NiCu3Ga intermetallic (space group Cmcm); r2SCAN meta-GGA; average QTAIM charge of Ni: -0.16 e; average QTAIM charge of Cu: -0.04 e; average QTAIM charge of Ga: 0.29 e
cesium rubidium chromium bromide Cs2RbCr2Br7 (space group I4/mmm); r²SCAN+U+rVV10; average QTAIM charge of Cs: 0.84 e; average QTAIM charge of Rb: 0.87 e; average QTAIM charge of Cr: 1.26 e; average QTAIM charge of Br: -0.72 e
thulium zinc germanide Tm4Zn5Ge6 (space group Cmc2_1); r2SCAN meta-GGA; average QTAIM charge of Tm: 1.60 e; average QTAIM charge of Zn: 0.12 e; average QTAIM charge of Ge: -1.17 e
zirconium palladium arsenide ZrPdAs (space group Pmmn); r2SCAN meta-GGA; average QTAIM charge of Zr: 1.56 e; average QTAIM charge of Pd: -0.56 e; average QTAIM charge of As: -0.99 e
lanthanum zinc selenide La2ZnSe4 (space group Fd-3m); r²SCAN+rVV10; average QTAIM charge of La: 1.83 e; average QTAIM charge of Zn: 0.91 e; average QTAIM charge of Se: -1.14 e
barium indium molybdenum oxide Ba3In2MoO9 (space group P-3m1); r2SCAN meta-GGA; average QTAIM charge of Ba: 1.60 e; average QTAIM charge of In: 1.97 e; average QTAIM charge of Mo: 2.85 e; average QTAIM charge of O: -1.29 e
potassium mercury oxide K6Hg2O (space group Fm-3m); r2SCAN meta-GGA; average QTAIM charge of K: 0.65 e; average QTAIM charge of Hg: -1.11 e; average QTAIM charge of O: -1.51 e
CaYIn6 intermetallic (space group P4/mmm); r2SCAN meta-GGA; average QTAIM charge of Ca: 1.28 e; average QTAIM charge of Y: 1.47 e; average QTAIM charge of In: -0.46 e
Cs2LiPO4 (space group Cmc21); r2SCAN meta-GGA; average QTAIM charge of Cs: 0.87 e; average QTAIM charge of Li: 0.90 e; average QTAIM charge of P: 3.84 e; average QTAIM charge of O: -1.62 e
C14H11NO2S (space group P-1); r²SCAN+rVV10; average QTAIM charge of C: 0.00 e; average QTAIM charge of H: 0.08 e; average QTAIM charge of O: -1.37 e; average QTAIM charge of N: -1.13 e; average QTAIM charge of S: 3.04 e
rubidium silver plutonium selenide Rb2Ag2PuSe4 (space group C2/m); r²SCAN+rVV10; average QTAIM charge of Rb: 0.79 e; average QTAIM charge of Ag: 0.22 e; average QTAIM charge of Pu: 1.80 e; average QTAIM charge of Se: -0.96 e
scandium tin nitride Sc10Sn4N3 (space group I4/mmm); r2SCAN meta-GGA; average QTAIM charge of Sc: 1.48 e; average QTAIM charge of Sn: -2.16 e; average QTAIM charge of N: -2.06 e